First-principles data

| Crystal | Space group | Theory | Result |
|---|---|---|---|
| NbNi₆Al | P4/mmm, tetragonal | DFT (r2SCAN) | ω_p 2.2 eV; root mean square electron velocity on the Fermi surface 0.38 ×10⁶ m/s; DOS at E_F summed over both spin channels 0.15 per eV per atom; λ 0.07; electron-phonon coupling parameter for transport 0.08; energy below which phonons contribute 50% of the transport coupling constant λ_tr 22 meV |
| SrMg12 | I4/mmm | DFT (r2SCAN) | ω_p 4.4 eV; root mean square electron velocity on the Fermi surface 0.71 ×10⁶ m/s; DOS at E_F summed over both spin channels 0.37 per eV per atom; λ 0.22; electron-phonon coupling parameter for transport 0.21; energy below which phonons contribute 50% of the transport coupling constant λ_tr 19 meV |
| CaAu | Cmcm, orthorhombic | PBEsol+SOC | ω_p 4.7 eV; root mean square electron velocity on the Fermi surface 0.51 ×10⁶ m/s; DOS at E_F summed over both spin channels 0.78 per eV per atom; λ 0.36; electron-phonon coupling parameter for transport 0.35; energy below which phonons contribute 50% of the transport coupling constant λ_tr 7.9 meV |
| CaGaGe | P63/mmc | DFT (r2SCAN) | ω_p 2.2 eV; root mean square electron velocity on the Fermi surface 0.41 ×10⁶ m/s; DOS at E_F summed over both spin channels 0.26 per eV per atom; λ 0.84; electron-phonon coupling parameter for transport 0.62; energy below which phonons contribute 50% of the transport coupling constant λ_tr 7.2 meV |
| CaIr₂Ge₂ | I4/mmm, tetragonal | DFT (r2SCAN) | ω_p 4.3 eV; root mean square electron velocity on the Fermi surface 0.72 ×10⁶ m/s; ω_log 15 meV; α²F(ω)/ω-weighted RMS phonon energy 19 meV; λ⟨(ħω)²⟩ 86 meV²; phonon energy at 50% of the integrated e-ph coupling strength λ 14 meV |
| D019 trititanium aluminide | - | DFT (r2SCAN) | ω_p 2.2 eV; root mean square electron velocity on the Fermi surface 0.26 ×10⁶ m/s; DOS at E_F summed over both spin channels 0.48 per eV per atom; λ 0.22; electron-phonon coupling parameter for transport 0.24; energy below which phonons contribute 50% of the transport coupling constant λ_tr 24 meV |
| LaAg₂Zn₃ | P6/mmm, hexagonal | DFT (r2SCAN) | ω_p 5.1 eV; root mean square electron velocity on the Fermi surface 0.64 ×10⁶ m/s; ω_log 9.8 meV; α²F(ω)/ω-weighted RMS phonon energy 11 meV; λ⟨(ħω)²⟩ 73 meV²; phonon energy at 50% of the integrated e-ph coupling strength λ 8.8 meV |
| famatinite Cu3SbS4 | I-42m | PBEsol+SOC | ω_p (E ∥ a) 2.0 eV; plasma energy along the c axis 1.5 eV |
| Pd₅Al₃ | Pbam, orthorhombic | DFT (r2SCAN) | ω_p 3.8 eV; root mean square electron velocity on the Fermi surface 0.48 ×10⁶ m/s; DOS at E_F summed over both spin channels 0.35 per eV per atom; λ 0.27; electron-phonon coupling parameter for transport 0.29; energy below which phonons contribute 50% of the transport coupling constant λ_tr 14 meV |
| TiGa2 | I41/amd | DFT (r2SCAN) | ω_p (E ∥ a) 3.7 eV; plasma energy along the c axis 2.9 eV |
| BaNi2Ge | Pmmn | DFT (r2SCAN) | ω_p 3.5 eV; root mean square electron velocity on the Fermi surface 0.48 ×10⁶ m/s; DOS at E_F summed over both spin channels 0.42 per eV per atom; λ 0.22; electron-phonon coupling parameter for transport 0.21; energy below which phonons contribute 50% of the transport coupling constant λ_tr 14 meV |
| MgPdBi | F4̄3m, cubic | PBEsol+SOC | ω_p 5.1 eV; root mean square electron velocity on the Fermi surface 0.78 ×10⁶ m/s; DOS at E_F summed over both spin channels 0.36 per eV per atom; λ 0.31; electron-phonon coupling parameter for transport 0.30; energy below which phonons contribute 50% of the transport coupling constant λ_tr 11 meV |